First-principles data

According to transition-state theory on rev-vdW-DF2//r2SCAN+rVV10, the reaction Hf(NMe2)4 → Hf(NMe2)3* + NMe2* (Hf(NMe2)4 = tetrakis(dimethylamido)hafnium) at a full inhibitor layer of (diethylamino)trimethylsilane (bound by SiMe3(NEt2) → SiC7H18N* + ½ H2; 2.0 per nm²) on clean (110) surface of tungsten (cell footprint 1.48 nm², gas pressure set to 10 Pa) (remark: not checked against measurements; an unconfirmed saddle; its electronic state is in doubt; other bonds change too; the inhibitors move aside, over an unknown barrier; with estimated vibrations) has a log10[k(250 °C)/s⁻¹] for the adsorbed precursor state reacting of -12.6.

At the transition-state theory on ωB97M-V//r2SCAN+rVV10 level, the reaction O-[C4H12NSi]* + HfCp2Me2 → O-Hf(C5H5)2Me* + [C4H12NSi]Me (HfCp2Me2 = bis(cyclopentadienyl)dimethylhafnium) at a full inhibitor layer of bis(dimethylamino)dimethylsilane (bound by SiMe2(NMe2)2 + H* → SiC4H12N* + C2H7N; 1.7 per nm²) on amorphous HfO2 with 6.7 OH per nm² (1.19 nm² cell, gas at 10 Pa) (remark: not checked against measurements; a higher saddle may lie on the way; from a constrained structure, not a true saddle; one patch of a glass that a learned potential made; with estimated vibrations) shows a log10[k(250 °C)/s⁻¹] for the adsorbed precursor state reacting of -20.5.

According to transition-state theory on rev-vdW-DF2//r2SCAN+rVV10, the reaction Si(nBu)(OH)3 → Si(nBu)(OH)2* + OH* (Si(nBu)(OH)3 = butyltrihydroxysilane) on bare Ru(0001) (1.01 nm² cell, gas at 10 Pa) (remark: this method missed its lab check on sticking probabilities) has a log10[k(250 °C)/s⁻¹] for the adsorbed precursor state reacting of 9.2.

At the transition-state theory on rev-vdW-DF2//r2SCAN+rVV10 level, the reaction Mo(MeCp)(CO)2(NO) → Mo(MeCp)(CO)(NO)* + CO (Mo(MeCp)(CO)2(NO) = dicarbonyl(methylcyclopentadienyl)(nitrosyl)molybdenum) at a full inhibitor layer of acetylacetone (enol) (bound by Hacac + OH* → C5H7O2* + H2O; 3.6 per nm²), less one molecule per cell, on amorphous Al2O3 with 7.2 OH per nm² (1.11 nm² cell, gas at 10 Pa) (remark: not checked against measurements; one patch of a glass that a learned potential made; the slab has a lower form; with estimated vibrations) shows a log10[k(250 °C)/s⁻¹] for the adsorbed precursor state reacting of -10.4.

According to transition-state theory on ωB97M-V//r2SCAN+rVV10, the reaction [C2H3O2]* + Mo(NtBu)2(NMe2)2 → NMe2* + [C2H3O2]Mo(NtBu)2(NMe2) (Mo(NtBu)2(NMe2)2 = bis(tert-butylimido)bis(dimethylamido)molybdenum) at a full inhibitor layer of acetic acid (bound by AcOH + OH* → C2H3O2* + H2O; 3.4 per nm²) on amorphous SiO2 with 4.1 OH per nm² (1.45 nm² cell, gas at 10 Pa) (remark: not checked against measurements; from a constrained structure, not a true saddle; one patch of a glass that a learned potential made; the slab has a lower form; with estimated vibrations) has a log10[k(250 °C)/s⁻¹] for the adsorbed precursor state reacting of 0.5.

According to transition-state theory on HSE06-D3(BJ)//r2SCAN+rVV10, the reaction O-[C4H12NSi]* + Ru(EtCp)2 → O-Ru(EtCp)* + [C4H12NSi]EtCp (Ru(EtCp)2 = bis(ethylcyclopentadienyl)ruthenium) at a full inhibitor layer of bis(dimethylamino)dimethylsilane (bound by SiMe2(NMe2)2 + H* → SiC4H12N* + C2H7N; 2.0 per nm²), less one molecule per cell, on beta-Si3N4 (0001) with 6.0 OH and 6.0 NH groups per nm² (cell footprint 1.50 nm², gas pressure set to 10 Pa) (remark: not checked against measurements; from a constrained structure, not a true saddle; the slab has a lower form; with estimated vibrations) has a log10[k(250 °C)/s⁻¹] for the adsorbed precursor state reacting of -47.9.

At the transition-state theory on rev-vdW-DF2//r2SCAN+rVV10 level, the reaction [C4H7O]* + HfCl4 → Cl* + [C4H7O]HfCl3* at a full inhibitor layer of butanal (bound by butanal → C4H7O* + ½ H2; 5.9 per nm²) on clean (110) surface of molybdenum (cell footprint 1.54 nm², gas pressure set to 10 Pa) (remark: not checked against measurements; a higher saddle may lie on the way; an unconfirmed saddle; with estimated vibrations) shows a log10[k(250 °C)/s⁻¹] for the adsorbed precursor state reacting of -6.2.

At the transition-state theory on optB88-vdW//r2SCAN+rVV10 level, the reaction [C4H9O3P]H* + MoCl5 → [C4H9O3P]MoCl4* + HCl at a full inhibitor layer of butylphosphonic acid (bound by BuPO3H2 + OH* → PC4H10O3* + H2O; 5.6 per nm²), less one molecule per cell, on model native oxide of Cu: Cu2O(100), bridging OH coverage 5.6 per nm² (cell footprint 1.43 nm², gas pressure set to 10 Pa) (remark: not checked against measurements; from a constrained structure, not a true saddle; its electronic state is in doubt; the adsorbed precursor is ionized, so this holds only at about one per cell; the reference layer relaxed to a lower form; the true top may be higher; with estimated vibrations) shows a log10[k(400 °C)/s⁻¹] for the adsorbed precursor state reacting of -4.0.

According to transition-state theory on optB88-vdW//r2SCAN+rVV10, the reaction [C5H7O2]* + Mo(NtBu)2(NMe2)2 → NMe2* + [C5H7O2]Mo(NtBu)2(NMe2)* (Mo(NtBu)2(NMe2)2 = bis(tert-butylimido)bis(dimethylamido)molybdenum) at a full inhibitor layer of acetylacetone (enol) (bound by Hacac → C5H7O2* + ½ H2; 3.4 per nm²), less one molecule per cell, on clean (100) surface of TiN (cell footprint 1.78 nm², gas pressure set to 10 Pa) (remark: not checked against measurements; an unconfirmed saddle; with estimated vibrations) has a log10[k(250 °C)/s⁻¹] for the adsorbed precursor state reacting of -19.1.

According to transition-state theory on optB88-vdW//r2SCAN+rVV10, the reaction [C4H9O3P]H* + Hf(MeCp)2Me(OMe) → [C4H9O3P]Hf(MeCp)2(OMe)* + CH4 (Hf(MeCp)2Me(OMe) = methoxo(methyl)bis(methylcyclopentadienyl)hafnium) at a full inhibitor layer of butylphosphonic acid (bound by BuPO3H2 → PC4H10O3* + ½ H2; 5.4 per nm²) on clean (111) surface of copper (cell footprint 1.48 nm², gas pressure set to 10 Pa) (remark: not checked against measurements; from a constrained structure, not a true saddle; with estimated vibrations) has a log10[k(250 °C)/s⁻¹] for the adsorbed precursor state reacting of -34.5.

At the transition-state theory on optB88-vdW//r2SCAN+rVV10 level, the reaction [C4H9S]* + Hf(NMe2)4 → NMe2* + [C4H9S]Hf(NMe2)3 (Hf(NMe2)4 = tetrakis(dimethylamido)hafnium) at a full inhibitor layer of butanethiol (bound by BuSH → C4H9S* + ½ H2; 5.4 per nm²) on clean (111) surface of platinum (cell footprint 1.67 nm², gas pressure set to 10 Pa) (remark: not checked against measurements; a surface atom is drawn up, over an unknown barrier; an inhibitor lifts off the surface, over an unknown barrier; from a constrained structure, not a true saddle; with estimated vibrations) shows a log10[k(250 °C)/s⁻¹] for the adsorbed precursor state reacting of -23.1.